DFT results

## dissociation of adsorbed CCCH2CHC(O)O into adsorbed CCCH2CC(O)O and H on Ir(100)
harmonic transition-state theory on r2SCAN+rVV10//rev-vdW-DF2 results
remark: the same calculation in rev-vdW-DF2 missed its lab check on barriers
decadic logarithm of the forward rate coefficient in s⁻¹ at 200 °C: 9.3
decadic logarithm of the forward rate coefficient in s⁻¹ at 300 °C: 10.2
decadic logarithm of the forward rate coefficient in s⁻¹ at 400 °C: 10.7
log₁₀(k_−1/s⁻¹), reverse step, per site with θ = 1 for each reacting adsorbate, T = 300 °C: 6.1

## one Hf atom on free-standing monolayer 1H-NbS2 with two S vacancies, one in each face and as close as they can be
r2SCAN+rVV10 on rev-vdW-DF2 geometries results
remark: this method missed its lab check; noisy, as this method makes the sheet falsely magnetic
transition-state energy for penetration relative to the free atom: -5.63 eV
energy of the penetration transition state referenced to the adatom on the pristine sheet: 1.90 eV

## monoclinic Ga2O3, (Zn_Ga–Li_i) defect complex, charge +2, spin 1, on the Ga site with 4 O at a mean 1.84 Å, about Cs symmetry, nucleus: Zn with 4 O at 1.80 to 2.08 Å, 1 Ga at 2.50 Å and 1 Li at 2.50 Å, part of the defect, 2.99 Å from the atom with the most spin
r2SCAN on HSE06 geometries results
remark: the isotropic part lacks core polarization
isotropic hyperfine coupling constant of ⁶⁷Zn: 0.20 MHz
axial component (A∥ − A_iso)/2 of the ⁶⁷Zn hyperfine tensor: 0.07 MHz

## free-standing wz-GaN(10-10) (bulk space group P6_3mc, thickness of 6 cation layers), dopants in the surface cation layer: 1 Al for Ga in a bare 2×1 cell of 33 Å²
one-shot HSE06 on r2SCAN+rVV10 orbitals and geometries results
remark: the same calculation in r2SCAN+rVV10 missed its lab check
dopant segregation energy referenced to the central layers of the film (negative values favour segregation): -0.078 eV per Al

## diamond (C), (S_C–H_i) defect complex, total spin moment of 0 μB in the +1 charge state and 1 μB in the 0 charge state
DFT-r2SCAN results
remark: such energies were too low in their lab check
vertical luminescence energy for conduction-band electron capture, initial defect charge +1: 0.64 eV
vertical optical transition energy for electron ionization at q = 0: 1.44 eV
E_em for hole capture at q = 0 (vertical, if radiative): 2.92 eV
vertical valence-band-to-defect transition energy, initial charge +1: 3.72 eV

## chlorinated m-HfO2(-111) with 2.3 terminal Cl and 6.9 bridging Cl per nm², recoil ejection of HfCl from the surface, HfCl with its bridging ligands kicked collectively along the outward normal, 6 Hf–O + 1 Hf–Cl + 1 Cl–Hf bonds to the surface, Hf depth 2.88 Å below the top atom, cell area 1.31 nm², 0 K
r2SCAN+rVV10 on r2SCAN geometries results
remark: not checked against measurements
energy required to fully detach neutral HfCl without re-optimisation of either fragment: 21.29 eV

## AlN, (Si_Al–Vac_Al) defect complex, total spin moment of 2 μB in the 0 charge state and 1 μB in the -1 charge state
DFT-r2SCAN results
remark: such values missed their lab check
relaxation energy in charge state 0, from the equilibrium geometry of charge state -1: 0.53 eV
Huang-Rhys parameter for charge state 0, from the relaxed geometry of charge state -1: 8.1
ħΩ (charge 0, 0/-1 configuration coordinate): 53 meV
relaxation energy in charge state -1, from the equilibrium geometry of charge state 0: 0.51 eV
Huang-Rhys parameter for charge state -1, from the relaxed geometry of charge state 0: 7.2
ħΩ (charge -1, 0/-1 configuration coordinate): 58 meV

## clean (111) surface of platinum, C atom (in C2H5; bonded to 3 H and C; one of 2 alike) of the adsorbed product of the step ZnEt* → Zn* + Et* (earlier: ZnEt2 dissociates at its bond to Et), adsorption density 0.94 nm⁻²
r2SCAN ΔSCF on r2SCAN+rVV10 geometries results
remark: not checked against measurements; the program warned about the relaxation's electronic state; the product may have lower forms
C 1s core-level shift vs. C bonded to 3 H and C in gaseous DEZ (adsorbate-free surface work function added): -0.91 eV
initial-state part of the C 1s shift (relative to C bonded to 3 H and C in gaseous ZnEt2, after adding the adsorbate-free surface's work function): 1.32 eV
final-state (screening) part of the C 1s shift (relative to C bonded to 3 H and C in gaseous ZnEt2, after adding the adsorbate-free surface's work function): -2.23 eV

## amorphous multicomponent oxide with In, Ga and Zn cations in a mole ratio of 1:3:2, O atom (bonded to 1 In, 1 Ga and 2 Zn; 3.84 Å from the defect) at interstitial H (charge -1; as H on metal; nearest metals Zn at 1.8 Å, In at 2.0 Å, Zn at 2.6 Å, Ga at 2.8 Å and Ga at 2.9 Å)
DFT-r2SCAN results
remark: not checked against measurements; a learned potential made the glass; usually not the lowest form at this charge; without the cell's charged background, about 0.2 eV higher per unit of positive charge; with the core hole its sign may differ
O 1s binding energy shift in the initial-state approximation, relative to the O mean in the pristine film: 0.48 eV
initial-state chemical shift of the O 1s XPS binding energy from the same atom's defect-free value: -0.12 eV

## InP, (O_P–O_P) defect complex, charge +1, spin 1/2, about Cs symmetry, nucleus: O with 4 In at 2.27 to 2.43 Å, part of the defect, 2.43 Å from the atom with the most spin
DFT-HSE06 results
remark: this charge is never the stable one
p-orbital spin population in the atom's PAW sphere: 0.046 electrons

## the gas-phase ion-pair formation e⁻ + CoCp(CO)(OH2) → CoCp(OH2)⁻ (rearranged) + CO⁺ + e⁻
PBE0-D3(BJ)//ωB97X-D3(BJ) results
remark: not checked against measurements; a ground state's spin is unsure
thermodynamic energy threshold E_thr at 0 K: 14.26 eV

## amorphous gallium-zinc oxide (1:1 Ga:Zn), Zn atom (bonded to 4 O; 3.93 Å from the defect) at an O vacancy holding one H (charge +1; as H on metal; the missing O was bonded to 1 Ga and 2 Zn; nearest metals Zn at 1.6 Å, Zn at 1.9 Å, Ga at 2.8 Å, Ga at 3.2 Å and Ga at 3.4 Å)
HSE06 on r2SCAN geometries results
remark: such values missed their lab check; a learned potential made the glass; includes a lasting rearrangement of the glass
⁶⁷Zn quadrupole coupling constant (C_Q): 24.7 MHz